DFT results

Re transport along the Σ9 (221) symmetric [1-10]-tilt grain boundary in face-centered cubic Ir by RPBE (remark: the same calculation in r2SCAN missed its lab check) => Em of the substitutional Re–Ir vacancy pair along [1-10] 1.95 eV, Em of the substitutional Re–Ir vacancy pair along [11-4] 1.95 eV, Re interstitial/interstitialcy migration energy, [1-10] direction 1.61 eV, Re interstitial/interstitialcy migration energy, [11-4] direction 1.96 eV